RPBE//rev-vdW-DF2 gives the reaction Ru(EtCp)2* + O* → Ru(EtCp)* + cyclo[C(CH2CH3)(O)CHCHCHCH]* on Ru(0001) (remark: the path may rise further; only an estimate, as no saddle converged) an activation barrier from the separately adsorbed reactants of 1.22 eV. optB88-vdW//rev-vdW-DF2 gives the reaction Mo(PhEt)2* + O* → Mo(PhEt)* + cyclo[C(CH2CH3)(O)CHCHCHCHCH]* on Mo(321) (PhEt: ethylbenzene) (remark: the same calculation in rev-vdW-DF2 missed its lab check; close to its periodic image, so may depend on the cell's size; the saddle is only one stage's, and another may be higher; DFT didn't follow the whole path) an activation barrier from the separately adsorbed reactants of 2.17 eV. rev-vdW-DF2 predicts that the reaction Rh(C2H4)2(Cp)* + O* → Rh(cyclo[CCHCHCHCH])(C2H4)2* + OH* on Rh(211) (remark: this method missed its lab check) has an activation barrier from the separately adsorbed reactants of 1.37 eV. optB88-vdW//rev-vdW-DF2 gives *CH3CH(C)NCHCNCCH2 + *O → *CH3CH(C)NCHCNCCH + *OH on Ni(111) (remark: the same calculation in rev-vdW-DF2 missed its lab check) an activation barrier from the separately adsorbed reactants of 1.03 eV. rev-vdW-DF2 predicts that the β-Mo2N(001) surface reaction Mo(NH)F2(ad) + H(ad) → Mo(NH)F(ad) + HF(ad) (Mo/N termination) (remark: this method missed its lab check) has an activation barrier from the separately adsorbed reactants of 1.55 eV. optB88-vdW//rev-vdW-DF2 gives *CH2CHC(O)CHCCC + *O → *CH2CC(O)CHCCC + *OH on Ir(211) (remark: the same calculation in rev-vdW-DF2 missed its lab check; the barrier may be far too high, as the path may not begin at the reactant's lowest pose) an activation barrier from the separately adsorbed reactants of 2.29 eV. rev-vdW-DF2 gives the reaction TiCl4* + H* → TiCl3* + HCl* on Si/Ti-terminated C54-TiSi2(131) (axes a < b < c) (remark: this method missed its lab check; only an estimate, as no saddle converged; a reactant or product has no intact minimum) an activation barrier from the separately adsorbed reactants of 1.16 eV. r2SCAN+rVV10//rev-vdW-DF2 predicts that the elementary step TiCl4* + AlCl3* → AlCl4* + TiCl3* on the Al-terminated (110) surface of γ-TiAl (remark: the same calculation in rev-vdW-DF2 missed its lab check; close to its periodic image, so may depend on the cell's size; the slab's lower magnetic state isn't used) has an activation barrier from the separately adsorbed reactants of 1.00 eV. RPBE//rev-vdW-DF2 predicts that *Al(CH3CH(CH2)CH3)3I + *TaI4 → *Al(CH3CH(CH2)CH3)2I + *Ta(CH3CH(CH2)CH3)I4 over Al3Ta(110) (Al-terminated) (remark: a lower path, on which other bonds change too, may exist; further bonds break past the saddle) has an activation barrier from the separately adsorbed reactants of 2.91 eV. optB88-vdW//rev-vdW-DF2 gives the elementary step NH3(ads) + I(ads) → NH2(ads) + HI(ads) on tetragonal MoSi2(112) with Si termination (remark: the same calculation in rev-vdW-DF2 missed its lab check; a lower minimum lies just before the saddle) an activation barrier from the separately adsorbed reactants of 1.18 eV. r2SCAN+rVV10//rev-vdW-DF2 gives the reaction Ni(CH2CHCH2)(Cp)* + H* → Ni(Cp)* + CH3CHCH2* on Al/Ni-terminated NiAl(110) (remark: the same calculation in rev-vdW-DF2 missed its lab check; the path may rise further; only an estimate, as no saddle converged) an activation barrier from the separately adsorbed reactants of 0.79 eV. r2SCAN+rVV10//rev-vdW-DF2 predicts that H transfer from HCOOH* to iPr-amd* to form HiPr-amd* and HCOO* on Cu(111) (HiPr-amd: N,N'-diisopropylacetamidine, iPr-amd: N,N'-diisopropylacetamidinate) (remark: the same calculation in rev-vdW-DF2 missed its lab check) has an activation barrier from the separately adsorbed reactants of 0.08 eV.